Calculated properties

Q: What does a calculation of effective masses (r2SCAN on HSE06's structure, without spin-orbit coupling) give for the strontium lead hafnium oxide SrPbHf₂O₆ [Imm2]?
A: The avg. mh* is 2.27 m₀, the DOS effective mass of electrons mde is 0.95 m₀, the m*e along the lightest axis is 0.43 m₀, the m*e along the heaviest axis is 0.85 m₀, the splitting between the lowest and next conduction bands at the conduction band minimum is 1.78 eV and the DOS effective mass md* for holes is 4.12 m₀.

Q: What does r2SCAN, averaged at 300 K give for W2MoSe6 [P-62m]?
A: The avg. mh* is 1.04 m₀.

Q: What does a calculation of effective masses (r2SCAN on HSE06's structure, without spin-orbit coupling) give for Ca₆SiN₂Se [R32]?
A: The avg. mh* is 0.42 m₀, the DOS effective mass of electrons mde is 0.62 m₀, the m*e along the lightest axis is 0.37 m₀, the m*e along the heaviest axis is 0.38 m₀, the splitting between the lowest and next conduction bands at the conduction band minimum is 0.00 eV and the DOS effective mass md* for holes is 0.52 m₀.

Q: What does r2SCAN+rVV10, averaged at 300 K give for Cs3Bi2Br9 [P-3m1]?
A: The avg. mh* is 1.25 m₀.

Q: What does r2SCAN+rVV10, averaged at 300 K give for the sodium thorium antimonide Na₂ThSb₂ [P-3m1]?
A: The avg. mh* is 0.73 m₀.

Q: What does r2SCAN+rVV10, averaged at 300 K give for SiSe2 [Pna21]?
A: The avg. mh* is 1.12 m₀.

Task: estimate the r2SCAN+rVV10, averaged at 300 K result for the barium magnesium telluride BaMgTe₂ [R-3m].
Answer: avg. mh* 0.41 m₀

Q: What does r2SCAN+D4, averaged at 300 K give for ordered LuCuSe₁.₅S₀.₅ [P2₁/m]?
A: The avg. mh* is 0.68 m₀.

Task: estimate the r2SCAN, averaged at 300 K result for TlSeH [P21/m].
Answer: avg. mh* 0.34 m₀

Q: What does r2SCAN, averaged at 300 K give for Ba₃SnSe₃S [R3m]?
A: The avg. mh* is 0.36 m₀.

Q: What does r2SCAN+rVV10, averaged at 300 K give for ZrSeS₂ [Pm]?
A: The avg. mh* is 1.68 m₀.

Q: What does r2SCAN, averaged at 300 K give for Tl₂ZnSe₂S₂ [C2]?
A: The avg. mh* is 0.31 m₀.

Task: estimate the r2SCAN, averaged at 300 K result for CuInGeSe₄ [I-4].
Answer: avg. mh* 0.88 m₀

Q: What does r2SCAN+rVV10, averaged at 300 K give for the strontium chromium telluride SrCrTe₂ [Cmcm]?
A: The avg. mh* is 0.45 m₀.

Q: What does r2SCAN+rVV10, averaged at 300 K give for BaSiN₂ [Cmce]?
A: The avg. mh* is 0.97 m₀.

Task: estimate the a calculation of effective masses (r2SCAN on HSE06's structure, without spin-orbit coupling) result for CdGaPS [Cc].
Answer: avg. mh* 0.79 m₀, DOS effective mass of electrons mde 0.14 m₀, m*e along the lightest axis 0.13 m₀, m*e along the heaviest axis 0.16 m₀, splitting between the lowest and next conduction bands at the conduction band minimum 1.06 eV and DOS effective mass md* for holes 1.54 m₀